Computed values

1. Magnéli phase Ti6O11: PBEsol density of states within about 0.4 eV of the Fermi level 0.520 states/eV per atom, spin polarisation near the Fermi level 14.51 %, largest spin moment on one atom 0.250 μB
2. Cu4Al (No. 198): HSE06 density of states within about 0.4 eV of the Fermi level 0.233 states/eV per atom
3. La3Ga3Al8 (Immm), Ge substituting for Ga (12-fold site), 1 in 9: SG4 density of states within about 0.4 eV of the Fermi level 0.388 states/eV per atom
4. Pt5S5Se4Te (No. 156), neutral Pt_Se center (site 3 of 4), simulation box of 45 atoms: GFN1-xTB (tight binding) density of states within about 0.4 eV of the Fermi level 0.241 states/eV per atom
5. Y4AgSeS2 (P2/m), neutral Se-on-Ag antisite, 32-atom cell: PBEsol density of states within about 0.4 eV of the Fermi level 0.479 states/eV per atom
6. Sc8Hf2Zr (No. 2), Nb_Sc center (next to 2 Hf, 9 Sc and 1 Zr), site fraction 1/24: HSE06 density of states within about 0.4 eV of the Fermi level 1.054 states/eV per atom
7. Co3Ag2PdSb6 (No. 148): HSE06 (remark: doubtful: the run may have ended in a false, metastable or unconverged electronic or spin state) density of states within about 0.4 eV of the Fermi level 0.379 states/eV per atom, energy of mixing from CoPdSb2 and CoAgSb2 in the P-3m1 structure 6.601 meV/atom
8. Sc2HfIr2 (No. 164): rev-vdW-DF2 density of states within about 0.4 eV of the Fermi level 0.611 states/eV per atom
9. ScWF6 (No. 225): SCAN (remark: doubtful: a missing or small moment may come from starting with too little spin, or none) density of states within about 0.4 eV of the Fermi level 0.938 states/eV per atom
10. monoclinic V6C5 (C2/m), neutral C vacancy (site 3 of 3), 33-atom cell: HSE06 density of states within about 0.4 eV of the Fermi level 0.398 states/eV per atom
11. Ir3Si (No. 140), Cd_Ir center (12-fold site), 4.17% Cd substitution: AM05 density of states within about 0.4 eV of the Fermi level 0.539 states/eV per atom
12. Cu4Al3 (No. 148): LDA density of states within about 0.4 eV of the Fermi level 0.202 states/eV per atom
13. TiCr2 (Fd-3m): optB86b-vdW density of states within about 0.4 eV of the Fermi level 0.698 states/eV per atom
14. Mn3Fe4 (No. 160), Cr_Fe center (site 3 of 4), 6.25% Cr substitution: PBEsol (remark: not the ground state; doubtful: the cells may be in different spin or electronic states, so their differences needn't come from the stated change) density of states within about 0.4 eV of the Fermi level 1.239 states/eV per atom, spin polarisation near the Fermi level -3.53 %, net spin moment of the cell 6.937 μB, largest spin moment on one atom 1.978 μB
15. Zr3MoRu2Si3 (Cm), neutral Si-on-Ru antisite, 27-atom cell: r2SCAN density of states within about 0.4 eV of the Fermi level 0.369 states/eV per atom
16. SrPdNiZn (No. 160), neutral Zn_Pd center, simulation box of 32 atoms: r2SCAN density of states within about 0.4 eV of the Fermi level 0.490 states/eV per atom
17. CoNi3GeSi3 (No. 146): HISS density of states within about 0.4 eV of the Fermi level 0.189 states/eV per atom
18. ZrTiSi (No. 157), Ge_Si center (next to 6 Ti and 3 Zr), site fraction 1/9: LDA density of states within about 0.4 eV of the Fermi level 0.821 states/eV per atom
19. D03 Fe3Ga (No. 225), Si_Fe center (next to 8 Fe), 16.7% Si substitution: TM density of states within about 0.4 eV of the Fermi level 0.742 states/eV per atom, spin polarisation near the Fermi level 28.09 %, net spin moment of the cell 2.499 μB, largest spin moment on one atom 2.295 μB
20. Mo2P3 (No. 187), neutral V_Mo center, simulation box of 35 atoms: HISS density of states within about 0.4 eV of the Fermi level 0.210 states/eV per atom
21. SrAgO2 (P4/mmm), S substituting for O, 1 in 16: HSE06 density of states within about 0.4 eV of the Fermi level 0.123 states/eV per atom
22. Y2ZnAl (No. 38), neutral Zn_Al center, simulation box of 24 atoms: LDA density of states within about 0.4 eV of the Fermi level 1.072 states/eV per atom
23. Sc3RhIn3Sn2 (No. 157): AM05 density of states within about 0.4 eV of the Fermi level 0.480 states/eV per atom
24. Ba2Pt4Ga3Sb (No. 21), neutral Ga_Ba center, simulation box of 30 atoms: r2SCAN density of states within about 0.4 eV of the Fermi level 0.425 states/eV per atom